DFT results

At the binary-encounter-Bethe (BEB) theory on Hartree-Fock orbitals with an ωB97M-V threshold level, gaseous Ga(O2CH) (name: (formato)gallium) (remark: not checked against measurements) shows a total cross section for ionization by electron impact at 70 eV of 7.22 Å², a total cross section for ionization by electron impact at 100 eV of 7.33 Å², a total cross section for ionization by electron impact at 200 eV of 6.30 Å², a total cross section for ionization by electron impact at 500 eV of 4.05 Å² and a total cross section for ionization by electron impact at 1000 eV of 2.59 Å².
At the PBEsol ΔSCF on HSE06 geometries level, an added O atom (bonded to 1 Si at 1.59 Å and 1 Hf at 2.06 Å with an angle of 98°; 0.6 Å into the amorphous SiO2 from the interface) at interstitial O (charge -2; 0.6 Å into the amorphous SiO2 from the interface) in a stack of HfO2 (orthorhombic, (100) orientation) on SiO2 (amorphous) (remark: atoms' shifts narrowly missed their lab check; one small model of the interface; includes this model's interface dipole) shows a core-level O 1s binding-energy shift (relative to the mean line inside the orthorhombic HfO2 without the defect) of -1.00 eV, an initial-state part of the O 1s shift (relative to the mean line inside the orthorhombic HfO2 without the defect) of -1.72 eV and an O 1s final-state shift relative to the mean line of the defect-free orthorhombic HfO2 interior of 0.72 eV.
At the vdW-DF2 level, diethylzinc on a clean tungsten (110) surface (coverage 0.88 per nm², reacted: split into ZnC2H5 (on W) and C2H5 (on W), 1 Zn-C bond opened) (remark: the same calculation in r2SCAN+rVV10 missed its lab check; other products may be lower) shows a reaction energy for chemisorption from the gas, with reaction at the surface (negative = exothermic) of -1.65 eV.
At the LAK on r²SCAN geometries level, a Zn atom (bonded to 4 O; to 5 O without the defect; 3.01 Å from the defect) at interstitial H (charge -1; as a hydroxyl; nearest metals Zn at 2.5 Å, Zn at 2.6 Å, In at 2.7 Å, In at 2.9 Å and Zn at 2.9 Å) in amorphous 2:1:3 indium-gallium-zinc oxide (remark: such values missed their lab check; a learned potential made the glass; it may ionize in a larger cell; metals trap two of the electrons, and in HSE06 such forms are almost never as stable as charge +1) shows a QCC C_Q for Zn-67 of -25.1 MHz.
At the r²SCAN ΔSCF on r²SCAN+rVV10 geometries level, a C atom (in C4H11O3Si; bonded to 2 H, O and C; one of 2 alike) of the adsorbed product of the step O-Si(OEt)3* + H2O → O-Si(OH)(OEt)2* + EtOH (earlier: Si(OEt)4 binds at O-H and loses OEt as EtOH) on a-SiO2 (4.1 OH/nm²) (surface coverage 0.69 nm⁻²) (remark: its lab check passed, but had no case like this; one small patch, and a learned potential made the glass; the surface is metastable, as it has a lower form; the product may have lower forms) shows a C 1s binding energy (referenced to the vacuum level of the adsorbate-free surface, calibrated to one measured line) of 292.14 eV.
At the transition-state theory on rev-vdW-DF2//r²SCAN+rVV10 level, the reaction CoCp(CO)2 → CoCp(CO)2* (between the inhibitors; CoCp(CO)2 = dicarbonyl(cyclopentadienyl)cobalt) at a full inhibitor layer of bis(dimethylamino)dimethylsilane (bound by SiMe2(NMe2)2 → SiC6H17N2* + ½ H2; 1.9 per nm²) on clean Ru(0001) (1.57 nm² supercell, gas pressure 10 Pa) (remark: not checked against measurements; from a constrained structure, not a true saddle; the inhibitors move aside, over an unknown barrier; the top may be a constrained point on the way into the layer; with estimated vibrations) shows a log10[k(250 °C)/s⁻¹] for the adsorbed precursor state reacting of 8.2.
According to a collision-limit estimate on CCSD(T)//PBE0-D3(BJ), the gas-phase reaction Ni(CO)3(PMe3) → Ni(CO)3 + PMe3 (remark: not checked against measurements; the program warned about an electronic state) has a log10(k∞,max/s⁻¹) at 200 °C of 1.9, a log10(k∞,max/s⁻¹) at 300 °C of 4.8 and a log10(k∞,max/s⁻¹) at 400 °C of 6.9.
According to DLPNO-CCSD(T)/CBS//B3LYP-D4 plus ωB97M-V/SMD solvation, the Si-Si cleavage step of a-Si etching by aqueous OH⁻ (modeled at SiH2-SiH2 in the ring cluster SiH2(SiH2)3) (with 3 extra water molecules treated explicitly, 1 mol L⁻¹ etchant, direct pathway involving no adduct) (remark: this method missed its lab check; the change with temperature is unreliable) has a log10(k_Eyring/s⁻¹) per bond at 80 °C with 1 mol/L etchant of 2.9.